Simulation summary

Within HSE06, Gd3CsNa2S6 [C2/m] is found to have a transverse acoustic velocity v<sub>T</sub> in polycrystalline form of 2.309 km s⁻¹ and a Debye temperature from elastic constants of 256.8 K.
stannite copper cadmium germanium selenide ([100] axis strained uniaxially by +0.8%) was studied in PBEsol, where its lowest zone-centre optic mode frequency (negative when imaginary) equals 43.65 cm^-1.